DFT results

At the r²SCAN level, BaNdGaO4 (space group P212121) shows a ΔHf of -2.96 eV/atom. According to r²SCAN+U, SrMnF6 (space group Fm-3m) has a ΔHf of -3.21 eV/atom. According to r²SCAN+rVV10, KCmS2 (space group R-3m, no. 166) has a ΔHf of -2.08 eV/atom. At the r²SCAN level, Ca2InSbN (space group P4/mmm, no. 123) shows a ΔHf of -0.84 eV/atom. According to r²SCAN+U, BiMgFeO5 (space group P21/c) has a ΔHf of -1.67 eV/atom. According to r²SCAN, RaSrCaMoO6 (space group F-43m, no. 216) has a ΔHf of -2.87 eV/atom. At the r²SCAN+U level, Ba2FeNbO6 (space group P63/mmc) shows a ΔHf of -2.90 eV/atom. At the r²SCAN level, SrAg2ZrF8 (space group Pmmm, no. 47) shows a ΔHf of -3.10 eV/atom. At the r²SCAN level, YAuSi3 (space group P2/m, no. 10) shows a ΔHf of -0.46 eV/atom. According to r²SCAN, Tl2NpO2F4 (space group C2/m, no. 12) has a ΔHf of -2.71 eV/atom. At the r²SCAN+rVV10 level, CsRuSe2 (space group C2/c, no. 15) shows a ΔHf of -0.71 eV/atom. According to r²SCAN, HfAuAl (space group P-6m2, no. 187) has a ΔHf of -0.60 eV/atom.